{"compound": "ZnWO3F2", "space_group": "C2/m", "method": "r²SCANh", "magnetic moment per atom [μ_B/atom]": 0.00}
{"compound": "Y2TeI2", "space_group": "R-3m", "method": "r²SCAN+rVV10", "magnetic moment per atom [μ_B/atom]": 0.00}